Computed values

We ran PET-OMAD-S (machine-learned potential) on Ba<sub>2</sub>PtZn (space group Amm2) (remark: without LO-TO splitting) and found that its top zone-centre optical mode is 167 cm^-1.
When ordered Ga<sub>0.2</sub>In<sub>0.8</sub>P<sub>0.4</sub>As<sub>0.6</sub> (space group Imm2) (+3% biaxial strain in the (001) plane) is calculated with PBEsol (remark: without LO-TO splitting), the top zone-centre optical mode is 303 cm^-1.
We ran PBEsol on Be3CdS3Se (space group R3m) (remark: without LO-TO splitting) and found that its top zone-centre optical mode is 617 cm^-1.
When RhTeS<sub>2</sub> (space group C2/m) (+2.4% biaxial strain in the (001) plane, other dimensions held) is calculated with HISS (remark: without LO-TO splitting), the top zone-centre optical mode is 368 cm^-1.